Computed values

* Sc₂GeS [I4̄2d]: DFT-HSE06 me* 1.23 m0
* Sr4TeS3 [Pm-3m]: DFT-r2SCAN me* 0.40 m0
* Sc4S7O [Cm]: DFT-PBEsol me* 0.52 m0
* NaCuHgSnS₄ [I4̄]: DFT-HSE06 me* 0.18 m0